DFT results

zinc-blende indium(III) phosphide in F-43m, #216, Mn_{In}, charge -1, spin 5/2, about Td symmetry, nucleus: In with 4 P at 2.55 to 2.56 Å, 8.35 Å from the atom with the most spin, mean of 12 alike / HSE (remark: the isotropic part lacks core polarization) / smallest-magnitude principal value of the ¹¹⁵In hyperfine tensor: 1.61 MHz / indium-115 hyperfine tensor eigenvalue with the second-largest absolute value: 1.61 MHz / principal ¹¹⁵In hyperfine coupling constant of largest magnitude: 1.85 MHz
bixbyite indium sesquioxide in Ia-3, #206, (Sn_{In} + O_{i}) complex, charge 0, spin 1/2, on the In site with 6 O at a mean 2.19 Å, about C1 symmetry, nucleus: In with 6 O at 2.12 to 2.28 Å, 2.53 Å from the atom with the most spin / HSE (remark: this charge is never the stable one; the isotropic part lacks core polarization) / smallest-magnitude principal value of the ¹¹⁵In hyperfine tensor: -97.9 MHz / indium-115 hyperfine tensor eigenvalue with the second-largest absolute value: -108 MHz / principal ¹¹⁵In hyperfine coupling constant of largest magnitude: -108 MHz